Computed values

Formula	Space group	Case	Functional	γ_surf [J/m2]
Al1 Ge2 O18 Sr6 Ta1 Zr2(001) surface	I4/m, tetragonal	-	r2SCAN	1.23
Co1 Ge1 Zr1(201) surface	Pnma, orthorhombic	-	r2SCAN	2.01
NaPb14GdTe24	P1	(100) surface	r2SCAN	0.21
Cd1 I4 Pb1(100) surface	Pnma, orthorhombic	-	r2SCAN+rVV10	0.09
B1 Mo1 Os1 W1(112) surface	Cmc2_1, orthorhombic	-	r2SCAN	3.08
I1 O12 Sr5 V3(10-12) surface	P6_3/m, hexagonal	-	r2SCAN	0.59
B6 Er1 Ho1 W1(041) surface	Pbam, orthorhombic	-	r2SCAN+rVV10	2.57
Ag3 In2 Sc1(11-20) surface	P-62m, hexagonal	-	r2SCAN	0.53